First-principles data

Q: What does DFT-r2SCAN give for a neutral Au vacancy in Sr2IrAuIn4 (Amm2) (32-atom cell, from the pure elements)?
A: The defect formation energy is 1.6 eV.

Task: estimate the DFT-PBEsol result for the (100) surface of Pd3Cu7 (C2/m) (19.3 Å film).
Answer: D(E) averaged from about 0.2 eV below to about 0.2 eV above EF 0.325 states/eV per atom

Task: estimate the TPSS result for the (110) face of MgZrIrIn (No. 216) (slab thickness = 9.3 Å).
Answer: WF 3.7 eV

Task: estimate the DFT-PBEsol result for Ge incorporated on the Sn sublattice (Ge_Sn) (site 1 of 3) in La₂Pd₃ZnSn₄ (No. 21) (site fraction 1/12).
Answer: a 6.372 angstrom, b-axis lattice constant 6.370 angstrom, c-axis lattice parameter 10.81 angstrom, mean dopant-site bond length (CN = 4) 2.527 angstrom and ΔV/V (per-atom volumes) -1.042 %